{"compound": "Al7BN8", "space_group": "Cm", "system": "Co_B center, ordered alloy", "method": "r²SCAN", "Bader charge on Co for defect charge state q = +2 [e]": 1.31, "Bader charge on Co for defect charge state q = +1 [e]": 1.46, "Bader charge on Co for defect charge state q = 0 [e]": 1.35, "Bader charge on Co for defect charge state q = -1 [e]": 1.09, "Bader charge on Co for defect charge state q = -2 [e]": 0.65}